Calculated properties

LAK on r2SCAN geometries predicts that a Ga atom (bonded to 4 O at 1.81 to 1.87 Å) (the higher in coupling of 2 such) in amorphous Ga-Zn oxide (Ga:Zn = 1:2) (defect-free, quenched sample 5) (remark: such values missed their lab check; a learned potential made the glass) has a quadrupole coupling C_Q of ⁷¹Ga of 13.4 MHz.